Computed values

Task: estimate the r2SCAN+D3(BJ) result for NbMoS3Se (P3m1) (+0.75% uniaxial strain along [11-20]).
Answer: DOS within ~0.2 eV of EF 0.484 states/eV per atom, elastic strain energy 0.584 meV per atom and axial stress under uniaxial loading (tensile positive) 1.260 GPa

Q: What does DFT (PBEsol) give for Ti2CuAg3 (P-6m2, hexagonal) (ε_biax = -0.75% in the (11-20) plane)?
A: The DOS within ~0.2 eV of EF is 0.737 states/eV per atom, the elastic strain energy is 1.380 meV per atom and the average of the two in-plane principal stresses (tension taken as positive) is -1.899 GPa.

Q: What does hybrid DFT (HSE06) give for Sc2Ru3Ni (R-3m, rhombohedral)?
A: The DOS within ~0.2 eV of EF is 0.384 states/eV per atom.

Task: estimate the DFT-LDA result for HfPt6Ga (P4/mmm).
Answer: DOS within ~0.2 eV of EF 0.539 states/eV per atom

Q: What does DFT (r2SCAN) give for AgCu (Pm-3m, cubic) (constrained to the PdCu lattice)?
A: The DOS within ~0.2 eV of EF is 0.259 states/eV per atom and the average Fermi velocity is 13.61 10⁵ m/s.

Q: What does DFT (PBEsol) give for PtAuAgZn (P4mm)?
A: The DOS within ~0.2 eV of EF is 0.265 states/eV per atom, the average Fermi velocity is 10.33 10⁵ m/s, the modulus of rigidity (Hill average) is 46.28 GPa, the Hill-averaged Young's modulus is 127.0 GPa, the stiffness matrix element C11 is 247.3 GPa and the stiffness matrix element C12 is 107.7 GPa.

Q: What does DFT-LDA give for TaW2Mo (C2/m, monoclinic)?
A: The DOS within ~0.2 eV of EF is 0.379 states/eV per atom and the average Fermi velocity is 7.561 10⁵ m/s.

Q: What does r2SCAN+rVV10 give for HfTaNi4Si4 (Cmmm) (at 15 GPa)?
A: The DOS within ~0.2 eV of EF is 0.502 states/eV per atom.